Task: estimate the HSE06 result for InLuYZn [I4/mmm].
Answer: theoretical E$_g$ 0.00 eV

Q: What does HSE06 give for Cu$_2$GeMgS$_2$Te$_2$ [Fmm2] (using the Cu$_2$CdGeS$_2$Te$_2$ cell parameters)?
A: The theoretical E$_g$ is 1.02 eV.

Task: estimate the mBJ result for cooperite (PtS).
Answer: theoretical E$_g$ 0.79 eV
As measured, it has an optical gap of 0.8 eV (298 K).

Task: estimate the vdW-DF3-opt2 result for N$_3$SiTi$_4$ [R-3m].
Answer: theoretical E$_g$ 0.00 eV